Calculated properties

compound	symmetry	case	method	result	expt.
TiO2	Fd-3m	-	LDA	calculated lowest direct bandgap 3.190 eV	TiO2 (anatase, I41/amd): smallest direct gap = 3.5 eV
SnSi4C5	Cm	+0.5% uniaxial strain along [010]	PET-OMAD-S (machine-learned potential)	total energy per atom referenced to zero strain 0.326 meV atom⁻¹; uniaxial normal stress (compression negative) 1.825 GPa	-